r2SCAN+rVV10//rev-vdW-DF2 run on N* adlayer on Si-terminated ZrSi2(021) (cell axes c < a < b), surface cell area 0.92 nm² (remark: not checked against measurements; the surface itself rearranges; lies above a mixture of thinner and denser layers in rev-vdW-DF2; may be far too high, as forms that rebuild the surface were set aside) finished: adsorbate formation energy averaged over the layer, 13.1 nm⁻², with the chemical potential set by N2(g) = -1.09 eV
r2SCAN + harmonic transition-state theory run on a regular O atom near the interface of amorphous Al2O3 on β-Ga2O3(-201), 3.4 Å into the amorphous Al2O3 from interface 1, total charge +1, reaction: O-H → H on another O, sought towards the channel's middle (remark: one path at one site in one model; the reactants have a lower arrangement; only H's modes are counted, with one too many at the saddle; no tunnelling; not checked against measurements) finished: hydrogen/deuterium rate ratio of the forward reaction at 125 °C = 2.4, hydrogen/deuterium rate ratio of the forward reaction at 400 °C = 1.6
DFT (r2SCAN) run on polar o-phase of ZrO2 (Pca2₁), film orientation (011), biaxial strain 0%, domain state: single, tensor axes: 1 = long axis, 3 = P direction from the fluorite reference (remark: not checked against measurements) finished: piezoelectric coefficient e33 = -1.49 C/m2, piezoelectric coefficient e31 = -1.94 C/m2, piezoelectric coefficient e32 = -1.91 C/m2, piezoelectric coefficient e15 = -0.31 C/m2, piezoelectric coefficient e24 = 0.74 C/m2
ωB97X-D3(BJ) run on gaseous HfCl2(NEt2), name: dichloro(diethylamido)hafnium finished: net Hirshfeld charge on the Hf atom = 0.52 e, minimum Hirshfeld atomic charge q(Cl) = -0.24 e, maximum Hirshfeld partial charge among the Cl atoms = -0.23 e, Hirshfeld charge on the NEt2 ligand = -0.06 e, Hirshfeld atomic spin population of hafnium = 0.93, Hirshfeld spin population ρ_spin of each Cl = 0.02